Simulation summary

tetragonal SnPbSe$_{2}$ (space group P4/nmm), Cl at the Se position (next to 1 Pb and 5 Sn), 25% Cl
functional: r²SCAN
computed widest DOS gap near the Fermi level E$_{F}$: 0.500 eV
computed energy of the lowest unoccupied state relative to the highest occupied state: 0.000 eV

monoclinic Sc$_{4}$N$_{2}$Se$_{3}$ (space group C2/m), As at the N position, 1 in 6
functional: r²SCAN
computed widest DOS gap near the Fermi level E$_{F}$: 1.168 eV
computed energy of the lowest unoccupied state relative to the highest occupied state: 1.168 eV

zinc-blende cadmium sulfide (space group F$\bar{4}$3m), Pb at the Cd position, 1 in 16
functional: B3PW91
computed widest DOS gap near the Fermi level E$_{F}$: 2.071 eV
computed energy of the lowest unoccupied state relative to the highest occupied state: 2.071 eV
observed: undoped CdS (sphalerite, F-43m): band gap = 2.42 eV (298 K)

tetragonal Sr$_{2}$H$_{2}$BrI (space group P4mm)
functional: r2SCAN0
computed widest DOS gap near the Fermi level E$_{F}$: 5.535 eV
computed energy of the lowest unoccupied state relative to the highest occupied state: 5.535 eV

triclinic Zr$_{3}$Y$_{4}$O$_{12}$ (space group P$\bar{1}$), Hf at the Zr position (site 2 of 2), 1 in 6
functional: GGA-PBEsol
computed widest DOS gap near the Fermi level E$_{F}$: 4.207 eV
computed energy of the lowest unoccupied state relative to the highest occupied state: 4.207 eV

orthorhombic tantalum pentoxide (Ta$_{2}$O$_{5}$) (space group Cmmm)
functional: HSE06
computed widest DOS gap near the Fermi level E$_{F}$: 3.591 eV
computed energy of the lowest unoccupied state relative to the highest occupied state: 3.591 eV
observed: Ta2O5 (phase not stated): band gap = 4.2 eV (300 K)

monoclinic Ti$_{3}$PbO$_{7}$ (space group P2$_{1}$/m), Sb at the Ti position (site 3 of 3), 1 in 12
functional: r²SCAN
computed widest DOS gap near the Fermi level E$_{F}$: 2.286 eV
computed energy of the lowest unoccupied state relative to the highest occupied state: 0.115 eV

orthorhombic ZnBeS$_{2}$ (space group Pna2$_{1}$), neutral Zn-site vacancy, 32-atom cell
functional: GGA-PBEsol
remark: doubtful: the moment doesn't fit the electron count, so bands are partly filled on this k-mesh
computed widest DOS gap near the Fermi level E$_{F}$: 3.382 eV
computed energy of the lowest unoccupied state relative to the highest occupied state: 0.000 eV

AuAlS2 (space group P42/m), neutral Au vacancy, 32-atom cell
functional: HSE06
computed widest DOS gap near the Fermi level E$_{F}$: 3.685 eV
computed energy of the lowest unoccupied state relative to the highest occupied state: 0.163 eV
total magnetic moment per cell: 1 μB
max. atomic spin moment m$_{s}$: 0.249 μB

SiSn (space group Cm)
functional: r²SCAN
computed widest DOS gap near the Fermi level E$_{F}$: 0.667 eV
computed energy of the lowest unoccupied state relative to the highest occupied state: 0.667 eV

rhombohedral InSc$_{4}$Y$_{2}$N$_{7}$ (space group R$\bar{3}$m), neutral Y-site vacancy, 42-atom cell
functional: PBE0
remark: doubtful: the moment doesn't fit the electron count, so bands are partly filled on this k-mesh
computed widest DOS gap near the Fermi level E$_{F}$: 1.193 eV
computed energy of the lowest unoccupied state relative to the highest occupied state: 0.000 eV
total magnetic moment per cell: 2.5 μB
max. atomic spin moment m$_{s}$: 0.552 μB

trigonal Zn$_{2}$MgS$_{3}$ (space group P31m)
functional: DSH
computed widest DOS gap near the Fermi level E$_{F}$: 4.381 eV
computed energy of the lowest unoccupied state relative to the highest occupied state: 4.381 eV

tetragonal NbTaAg$_{6}$S$_{8}$ (space group P$\bar{4}$m2), neutral interstitial Cu, 32-atom cell
functional: r2SCAN+D3(BJ)-ATM
computed widest DOS gap near the Fermi level E$_{F}$: 1.591 eV
computed energy of the lowest unoccupied state relative to the highest occupied state: 0.000 eV

trigonal Al$_{3}$In$_{3}$P$_{4}$As$_{2}$ (space group P3m1), N at the P position (site 4 of 4), 1 in 12
functional: DD-RSH-CAM
computed widest DOS gap near the Fermi level E$_{F}$: 0.979 eV
computed energy of the lowest unoccupied state relative to the highest occupied state: 0.979 eV

monoclinic Hf$_{4}$Ca$_{3}$SrO$_{12}$ (space group Pm), In at the Ca position (site 2 of 3), 1 in 6
functional: HSE06
computed widest DOS gap near the Fermi level E$_{F}$: 2.819 eV
computed energy of the lowest unoccupied state relative to the highest occupied state: 1.373 eV
total magnetic moment per cell: 1 μB
max. atomic spin moment m$_{s}$: 0.237 μB

Zn3Al2Te6 (space group R3), neutral Te vacancy (site 3 of 4), 33-atom cell
functional: r²SCAN
computed widest DOS gap near the Fermi level E$_{F}$: 1.271 eV
computed energy of the lowest unoccupied state relative to the highest occupied state: 1.271 eV